DFT results

HSE12s predicts that Fe$_{3}$B in Pnma has a calculated band gap of 0.00 eV.